First-principles data

the reaction MoCp2Cl2* + Zn* → MoCp2Cl* + ZnCl* on Mo(110) | r²SCAN+rVV10//rev-vdW-DF2 (remark: this method puts whole depositions too far uphill) | reaction energy (each species adsorbed separately): -2.82 eV